Simulation summary

compound  symmetry  case  theory  result
Ag2HgSiO4  P212121  no spin  r2SCAN meta-GGA  enthalpy of formation -1.24 eV atom⁻¹
Mg2V2O7 (magnesium pyrovanadate)  C2/c, monoclinic  -  r2SCAN+rVV10  total magnetic moment per atom 0.00 Bohr magnetons per atom
KMg2Au3(1 1 1) surface  Cmcm, orthorhombic  -  r2SCAN meta-GGA  work function φ 3.13 eV
Cu2InGaS4  I-42m, tetragonal  -  the study of doping limits (r2SCAN, against HSE06's band edges)  n-type doping limit below the conduction band minimum 0.02 eV; p-type doping limit above the VBM -0.24 eV
Sc2S3-type lutetium(III) selenide(0 1 0) surface  -  -  r2SCAN meta-GGA  E_vac − E_VBM 5.51 eV
Cu5O2(AsO4)2  P-1, triclinic  -  r2SCAN+U+rVV10  bulk elastic modulus 99 GPa
SiBr2F2  C2/c, monoclinic  -  r2SCAN+rVV10  calculated density 3.14 g/cm3; energy relative to the most stable decomposition products 25 meV atom⁻¹; atomization energy per atom 4.03 eV atom⁻¹
Ra2CuScO4  P4/mmm, tetragonal  -  r2SCAN meta-GGA  calculated density 7.36 g/cm3; energy relative to the most stable decomposition products -61 meV atom⁻¹; atomization energy per atom 5.47 eV atom⁻¹
Co2NiGe2(0 1 1) surface  Pmma, orthorhombic  NM calculation  GGA-PBEsol  work function φ 4.81 eV
MnFe2Ga3(1 0 0) surface  P4/mmm, tetragonal  -  r2SCAN meta-GGA  surface energy σ 1.46 J/m^2
Na2ReO3  P63/mcm, hexagonal  -  HSE06 hybrid DFT  theoretical bandgap energy 2.95 eV
Cd3ZnTe4  I-42m, tetragonal  -  r2SCAN+rVV10  cell volume per atom 33.1 Å3/atom
Pb15Zr16MoO48  P1, triclinic  -  HSE06 hybrid DFT  theoretical bandgap energy 1.92 eV
ZnBeGe2N4  I-4, tetragonal  Pt atom occupying a Ge lattice site  r2SCAN, against HSE06's band edges  depth of the donor charge transition level from the CBM 2.42 eV; E_A − E_V 2.62 eV; trap depth of the deepest defect level, relative to the nearest band edge 1.40 eV
TmRh4Ge2  Pnma  -  r2SCAN meta-GGA  cell volume per atom 15.3 Å3/atom
Lu2In  P63/mmc, hexagonal  -  r2SCAN+rVV10  cell volume per atom 25.5 Å3/atom